Task: estimate the DFT-HSE06 result for interstitial H near the interface of Al2O3 on Al0.25Ga0.75N(0001) (4.8 Å into the amorphous Al2O3 from interface 1, the Ga face, (0001), of Al0.25Ga0.75N against Al2O3, bonded to 1 O at charge +1, bonded to 1 Al at charge -1) (remark: one site in one model; the H stays a proton, with its electrons on the stack's own atoms; this method missed its lab check).
Answer: effective Hubbard correlation energy U of the defect at charge 0 -2.79 eV